First-principles data

With ωB97M-V//ωB97X-D3(BJ), we obtain for the reactant complex of the gas-phase reaction Ru(C2H5)Cp(CO) + Si(OH)2(OSiH3)2 → RuH(OSi(OH)(OSiH3)2)(C2H5)Cp(CO) (singlet; second reactant: a molecular model of a geminal silanol; surface modeled: silica) (remark: not checked against measurements) an enthalpy at 298 K relative to the separated reactants of -41.7 kJ/mol.
With PW6B95-D3(BJ)//ωB97X-D3(BJ), we obtain for the Hf(CH3)F3···Al(CH3)2F product complex formed by gas-phase ligand exchange between HfF4 and Al(CH3)3 (singlet) (remark: not checked against measurements) an enthalpy at 298 K relative to the separated reactants of -138.8 kJ/mol.
Calculations on the pre-reaction complex for the gas-phase abstraction reaction HfCl4 + CH3 → HfCl3 + CH3Cl (doublet) with ωB97M-V//ωB97X-D3(BJ) (remark: not checked against measurements; strong spin-orbit coupling is left out) yield an enthalpy at 298 K relative to the separated reactants of -17.2 kJ/mol.
Calculations on an intermediate of the gas-phase insertion Ti(N(CH3)2)2Cl2 + SiH2 → Ti(N(CH3)2)2(SiH2Cl)Cl (singlet, with both the old and the new bonds, off the path) with ωB97M-V//ωB97X-D3(BJ) (remark: not checked against measurements) yield an enthalpy at 298 K relative to the separated reactants of -96.4 kJ/mol.
Calculations on an intermediate of the gas-phase silylation Mo(CH2CHCH2)Cp(CO)2 + Si2H6 → Mo(SiH3)Cp(CO)2 + SiH3CH2CHCH2 (singlet, whose only reacting bonds are the old Mo-C and the new Mo-Si, off the path) with PW6B95-D3(BJ)//ωB97X-D3(BJ) (remark: not checked against measurements) yield an enthalpy at 298 K relative to the separated reactants of 59.7 kJ/mol.
With PBE0-D3(BJ)//ωB97X-D3(BJ), we obtain for the reactant complex of the gas-phase oxidative addition WCp2 + SiH2Cl2 → WH(SiHCl2)Cp2 (triplet) (remark: not checked against measurements; strong spin-orbit coupling is left out) an enthalpy at 298 K relative to the separated reactants of -15.0 kJ/mol.
With r2SCAN-D4//ωB97X-D3(BJ), we obtain for the reactant complex of the gas-phase reaction HfCpCl3 + Si(OH)(NH2)3 → Hf(OSi(NH2)3)CpCl2 + HCl (singlet; second reactant: a molecular model of a silanol on nitride; surface modeled: silicon nitride) (remark: not checked against measurements) an enthalpy at 298 K relative to the separated reactants of -94.5 kJ/mol.
With ωB97M-V//ωB97X-D3(BJ), we obtain for the exit-channel complex of the gas-phase MoOF4 + SiCl3 → MoOF3 + SiCl3F abstraction (doublet) (remark: not checked against measurements) an enthalpy at 298 K relative to the separated reactants of -273.1 kJ/mol.
With ωB97M-V//ωB97X-D3(BJ), we obtain for the product complex of the gas-phase ligand exchange PtF6 + Al(CH3)3 → Pt(CH3)F5 + Al(CH3)2F (triplet) (remark: not checked against measurements; strong spin-orbit coupling is left out) an enthalpy at 298 K relative to the separated reactants of -643.8 kJ/mol.
With PBE0-D3(BJ)//ωB97X-D3(BJ), we obtain for the reactant complex of the gas-phase oxidative addition Ir(Me-amd)(CO)2 + HCl → IrH(Me-amd)Cl(CO)2 (singlet; Me-amd: N,N'-dimethylacetamidinate) (remark: not checked against measurements) an enthalpy at 298 K relative to the separated reactants of -37.4 kJ/mol.
With PBE0-D3(BJ)//ωB97X-D3(BJ), we obtain for the product complex of the gas-phase ligand exchange Pt(acac)2 + AlCl3 → Pt(acac)Cl + Al(acac)Cl2 (singlet; acac: acetylacetonate) (remark: not checked against measurements) an enthalpy at 298 K relative to the separated reactants of -177.6 kJ/mol.
With ωB97M-V//ωB97X-D3(BJ), we obtain for the reactant complex of the gas-phase abstraction Ni(dmap)2 + OH → Ni(CH3N(CH3)CH2C(CH3)O)(dmap) + H2O (doublet; dmap: 1-dimethylamino-2-propoxide) (remark: not checked against measurements) an enthalpy at 298 K relative to the separated reactants of -130.4 kJ/mol.
With PBE0-D3(BJ)//ωB97X-D3(BJ), we obtain for the reactant adduct in the vapor-phase protolysis step TaI5 + HCOOH → Ta(HCOO)I4 + HI (singlet) (remark: not checked against measurements) an enthalpy at 298 K relative to the separated reactants of -69.9 kJ/mol.
With PBE0-D3(BJ)//ωB97X-D3(BJ), we obtain for the reactant complex of the gas-phase oxidative addition Ir(EtCp) + CH3OH → IrH(CH3O)(EtCp) (triplet) (remark: not checked against measurements; strong spin-orbit coupling is left out) an enthalpy at 298 K relative to the separated reactants of -98.1 kJ/mol.
Calculations on the reactant complex of the gas-phase abstraction Mo((CH3)3CN)2(N(CH3)2)2 + H → Mo(CH3C(CH2)(CH3)N)((CH3)3CN)(N(CH3)2)2 + H2 (doublet) with PW6B95-D3(BJ)//ωB97X-D3(BJ) (remark: not checked against measurements) yield an enthalpy at 298 K relative to the separated reactants of -48.5 kJ/mol.
With r2SCAN-D4//ωB97X-D3(BJ), we obtain for an intermediate in the gas-phase formation of MoClI3 and AlCl2I from MoI4 and AlCl3 via ligand exchange (triplet, with both the old and the new bonds) (remark: not checked against measurements) an enthalpy at 298 K relative to the separated reactants of -54.9 kJ/mol.
Calculations on the intermediate complex on the reactant side of the transition state for the gas-phase insertion SiCl(CH3)3 + SiH2 → CH3Si(CH3)2SiH2Cl (singlet) with r2SCAN-D4//ωB97X-D3(BJ) (remark: not checked against measurements) yield an enthalpy at 298 K relative to the separated reactants of -54.8 kJ/mol.
Calculations on the reactant complex of the gas-phase oxidative addition RhCp + H2O → RhHCp(OH) (triplet) with r2SCAN-D4//ωB97X-D3(BJ) (remark: not checked against measurements) yield an enthalpy at 298 K relative to the separated reactants of -69.1 kJ/mol.
With r2SCAN-D4//ωB97X-D3(BJ), we obtain for the product complex of the gas-phase protolysis WF6 + H2O2 → W(OOH)F5 + HF (singlet) (remark: not checked against measurements) an enthalpy at 298 K relative to the separated reactants of -25.5 kJ/mol.
With ωB97M-V//ωB97X-D3(BJ), we obtain for the reactant complex of the gas-phase ligand exchange RuCl2(CO)3 + BH3 → RuHCl(CO)3 + BH2Cl (singlet) (remark: not checked against measurements) an enthalpy at 298 K relative to the separated reactants of -56.0 kJ/mol.
Calculations on the product complex of the gas-phase silylation RhCl(PF3)2 + Si2H6 → Rh(SiH3)(PF3)2 + SiH3Cl (singlet) with PW6B95-D3(BJ)//ωB97X-D3(BJ) (remark: not checked against measurements) yield an enthalpy at 298 K relative to the separated reactants of -137.3 kJ/mol.
With PBE0-D3(BJ)//ωB97X-D3(BJ), we obtain for the reactant complex of the gas-phase ligand exchange Ti(N(CH3)2)4 + AlH3 → TiH(N(CH3)2)3 + AlH2(N(CH3)2) (singlet) (remark: not checked against measurements) an enthalpy at 298 K relative to the separated reactants of -135.2 kJ/mol.
With r2SCAN-D4//ωB97X-D3(BJ), we obtain for the reactant complex of the gas-phase reaction Si(CH3)3(NHSi(CH3)3) + SiF(OH)(OSiH3)2 → Si(CH3)3(OSiF(OSiH3)2) + Si(CH3)3(NH2) (singlet; second reactant: a molecular model of a silanol beside a fluoride; surface modeled: silica) (remark: not checked against measurements) an enthalpy at 298 K relative to the separated reactants of -44.2 kJ/mol.
With ωB97M-V//ωB97X-D3(BJ), we obtain for the reactant complex of the gas-phase reaction Al(CH3CH(CH3)O)(CH3)2 + Si(OH)(CH3)(OSiH3)2 → Al(OSi(CH3)(OSiH3)2)(CH3CH(CH3)O)(CH3) + CH4 (singlet; second reactant: a molecular model of a silanol beside a methyl; surface modeled: a low-k organosilicate) (remark: not checked against measurements) an enthalpy at 298 K relative to the separated reactants of -99.1 kJ/mol.